Simulation summary

r2SCAN predicts that CeGe₇O₁₆ (P1) has a total magnetic moment per atom of 0.00 μB/atom.

r2SCAN gives a (100) slab of cubic Ni₄N a γ_surf of 1.70 J m-2.